Simulation summary

DFT (r2SCAN) gives Ti₂V₂Si₃ (space group No. 12) a mean distance from Si to its 6 nearest neighbours of 2.470 Å.